Calculated properties

formula & symmetry & case & method & remark & top zone-centre optical mode [1/cm] \\
\hline
MgIr$_3$ & Imm2, #44 & - & optPBE-vdW & without LO-TO splitting & 327 \\
Ba$_2$Mg$_3$Al & R$\bar{3}$m, #166 & - & SevenNet-0 (machine-learned potential) & without LO-TO splitting & 166 \\
Rb$_2$AgTlI$_4$ & P2/m, #10 & fixed Rb$_2$KTlI$_4$ cell & DFT (LDA) & without LO-TO splitting & 123 \\
AuRhS$_2$ & R$\bar{3}$m, #166 & - & DFT (PBEsol) & without LO-TO splitting & 444 \\
SrAsH & P2$_1$/m, #11 & - & PBEsol+D3 & without LO-TO splitting & 1825 \\
Lu$_2$Ga & I4/mmm, #139 & - & hybrid DFT (HSE06) & without LO-TO splitting & 149 \\
Pb4AsSbBr2 & P2/m & - & DFT (PBEsol) & without LO-TO splitting & 145 \\
B2 RuAl & Pm$\bar{3}$m, #221 & +0.75% equibiaxial strain in (110) & hybrid DFT (HSE06) & without LO-TO splitting & 319 \\
Ba$_3$Bi$_2$O$_5$Se & P4/mmm, #123 & - & SevenNet-0 (machine-learned potential) & without LO-TO splitting & 491 \\
ordered Al$_{0.25}$Ga$_{0.75}$P & P3m1, #156 & - & PET-OMat-S (machine-learned potential) & without LO-TO splitting & 433 \\
AlSbSiS & P3m1, #156 & - & MACE-MPA-0+D3(BJ) (machine-learned potential) & without LO-TO splitting & 409 \\
Ta$_2$TiSi$_3$C$_6$ & P3m1, #156 & shear strain of +3.6% between the [0001] and [11$\bar{2}$0] directions & DFT (r2SCAN) & without LO-TO splitting & 787 \\
Li4Cl3Br & Pm-3m & -1.2% biaxial strain in the (001) plane & hybrid DFT (HSE06) & without LO-TO splitting & 304 \\
Ti2NiB2 & Cmmm & - & DFT (r2SCAN) & without LO-TO splitting & 837 \\
NbFe$_5$ & F$\bar{4}$3m, #216 & 6 GPa & hybrid DFT (HSE06) & without LO-TO splitting & 444 \\
Eu2CuZn & R3m & - & HSE06+D3(BJ) & without LO-TO splitting & 193 \\